{"formula": "gas-phase reaction AlH2(CH3) → Al(CH3) + H2", "xc": "r2SCAN-D4//PBE0-D3(BJ)", "remark": "the same calculation in ωB97M-V missed its lab check", "reaction enthalpy at 298 K [kJ mol⁻¹]": 129.2}
{"formula": "gas-phase reaction HfCl4 + cyclo[NHSiH2NHSiH2] → Hf(cyclo[NSiH2NHSiH2])Cl3 + HCl", "case": "second reactant: a molecular model of a silazane ring of two Si; surface modeled: silicon nitride", "xc": "r2SCAN-D4//ωB97X-D3(BJ)", "remark": "not checked against measurements; a structure keeps a stray imaginary mode", "enthalpy of reaction at 298 K [kJ mol⁻¹]": 48.9}
{"formula": "formation of IrH(Me-amd)(SiH3)(CO)2 from Ir(Me-amd)(CO)2 and SiH4 by gas-phase oxidative addition", "case": "Me-amd: N,N'-dimethylacetamidinate", "xc": "r2SCAN-D4//ωB97X-D3(BJ)", "remark": "the same calculation in ωB97M-V missed its lab check on transition metals' reaction enthalpies", "enthalpy of reaction at 298 K [kJ mol⁻¹]": -55.4}
{"formula": "gas-phase reaction Zn(NiPr2)2 → ZnH(NiPr2) + iPrN=CMe2", "xc": "CCSD(T)//PBE0-D3(BJ)", "remark": "not checked against measurements", "reaction enthalpy at 298 K [kJ mol⁻¹]": 99.9}
{"formula": "gas-phase reaction V(OEt)4 + NH3 → V(NH2)(OEt)3 + EtOH", "xc": "ωB97M-V//PBE0-D3(BJ)", "remark": "not checked against measurements", "reaction enthalpy at 298 K [kJ mol⁻¹]": 47.0, "Gibbs free energy of reaction at 298 K and 1 bar [kJ mol⁻¹]": 40, "Gibbs free energy of reaction at 500 K and 1 bar [kJ mol⁻¹]": 33, "Gibbs free energy of reaction at 700 K and 1 bar [kJ mol⁻¹]": 25}
{"formula": "the gas-phase reaction Ta(CH3)3Cl2 → Ta(CH3)Cl2 + C2H6", "xc": "ωB97M-V//PBE0-D3(BJ)", "remark": "not checked against measurements; spin-contaminated; a ground state's spin is unsure", "reaction enthalpy at 298 K [kJ mol⁻¹]": 156.6}
{"formula": "gas-phase oxidative addition of N2H4 to Co(CO)3 to form Co(NH2)2(CO)3", "xc": "PW6B95-D3(BJ)//ωB97X-D3(BJ)", "remark": "the same calculation in ωB97M-V missed its lab check on transition metals' reaction enthalpies", "enthalpy of reaction at 298 K [kJ mol⁻¹]": -57.2}
{"formula": "gas-phase reaction SiBr2 → SiBr + Br", "xc": "PBE0-D3(BJ)", "reaction enthalpy at 298 K [kJ mol⁻¹]": 358.7, "ΔS at 298 K and 1 bar [J/(mol K)]": 117}
{"formula": "gas-phase reaction cyclo[C(CH(CH3)2)CH2CH2C(CH3)CHCH] → cyclo[C(CH3)CH2CH2C(CHCH3)CHCH] + CH3", "xc": "optB88-vdW//PBE0-D3(BJ)", "reaction enthalpy at 298 K [kJ mol⁻¹]": 256.8}
{"formula": "gas-phase reaction AlH2(acac) → AlH(CH3C(O)CHC(CH2)O) + H2", "case": "acac: acetylacetonate", "xc": "PBE0-D3(BJ)", "remark": "the same calculation in ωB97M-V missed its lab check", "reaction enthalpy at 298 K [kJ mol⁻¹]": 126.0, "ΔS at 298 K and 1 bar [J/(mol K)]": 110}
{"formula": "gas-phase reaction B(NiPr2)3 → B(NHiPr)(NiPr2)2 + propene", "xc": "ωB97M-V//PBE0-D3(BJ)", "remark": "not checked against measurements", "reaction enthalpy at 298 K [kJ mol⁻¹]": 36.6, "Gibbs free energy of reaction at 298 K and 1 bar [kJ mol⁻¹]": -31, "Gibbs free energy of reaction at 500 K and 1 bar [kJ mol⁻¹]": -77, "Gibbs free energy of reaction at 700 K and 1 bar [kJ mol⁻¹]": -123}
{"formula": "gas-phase reaction NHCHCHNH → NHCHCNH + H", "xc": "ωB97M-V//PBE0-D3(BJ)", "remark": "not checked against measurements", "reaction enthalpy at 298 K [kJ mol⁻¹]": 395.3}